hexagonal lanthanum(III) oxide in P3̄m1, no. 164, Ge-on-La substitution (Ge_{La}), charge -2, spin 1/2, about C1 symmetry, nucleus: La with 7 O at 2.33 to 3.15 Å, 3.71 Å from the atom with the most spin; r2SCAN on HSE06 geometries (remark: this charge is never the stable one; the isotropic part lacks core polarization); isotropic hyperfine constant a_iso of ¹³⁹La: 15.5 MHz; anisotropic HF constant b of ¹³⁹La (defined by A∥ = a + 2b): 4.18 MHz